DFT results

Compound; Case; Method; Remark; Result
step Rh(acac)3* → Rh(CH3C(O)CHC(CH2)O)(acac)2* + H* on the (211) face of rhodium precovered by 5.6 NH adsorbates per nm²; 1.78 nm² cell, acac: acetylacetonate; harmonic transition-state theory on RPBE//rev-vdW-DF2; "may be too fast, as any rise to the separated fragments isn't counted; the reactant is unbound in this method, so this means little"; "log10 k_fwd (s⁻¹) at 200 °C -1.5; log10 k_fwd (s⁻¹) at 300 °C 0.8; log10 k_fwd (s⁻¹) at 400 °C 2.5"
reaction Al(hfac)I2* → Al(hfac)I* + I* on Al/Cu-terminated θ-CuAl2(101); hfac: hexafluoroacetylacetonate; harmonic transition-state theory on optB88-vdW//rev-vdW-DF2; the same calculation in rev-vdW-DF2 missed its lab check on barriers; "log10 k_fwd (s⁻¹) at 200 °C 11.0; log10 k_fwd (s⁻¹) at 300 °C 11.2; log10 k_fwd (s⁻¹) at 400 °C 11.4; lg(k_rev/s⁻¹) at 300 °C, site-normalised, unit coverages 5.1; log10 of the reaction probability per gas-surface collision at 300 °C 0.0"
the reaction Co(iPr-amd)2* → Co(CH3CH(CH3)NC(CH3)NC(CH3)CH3)(iPr-amd)* + H* on Co/Si-terminated CoSi(100) precovered with 2.6 CH3 per nm²; 1.56 nm² cell, iPr-amd: N,N'-diisopropylacetamidinate; harmonic transition-state theory on optB88-vdW//rev-vdW-DF2; "the same calculation in rev-vdW-DF2 missed its lab check on clean surfaces' barriers; a bond is so stretched that an adsorbate may be little more than its pieces; the barrier may be far too high, as the path may not begin at the reactant's lowest pose; may be too fast, as any rise to the separated fragments isn't counted"; "log10 k_fwd (s⁻¹) at 200 °C 5.0; log10 k_fwd (s⁻¹) at 300 °C 6.6; log10 k_fwd (s⁻¹) at 400 °C 7.7"
the reaction CH3N(CH3)CH2C(CH3)O* → CH3N(CH3)CHC(CH3)O* + H* on Al/Cu-terminated η2-CuAl(001) (axes b < c < a); -; harmonic transition-state theory on rev-vdW-DF2; "this method missed its lab check on barriers; a much lower path may exist"; "log10 k_fwd (s⁻¹) at 200 °C 2.2; log10 k_fwd (s⁻¹) at 300 °C 4.4; log10 k_fwd (s⁻¹) at 400 °C 5.9; lg(k_rev/s⁻¹) at 300 °C, site-normalised, unit coverages 4.5; log10 of the reaction probability per gas-surface collision at 300 °C 0.0"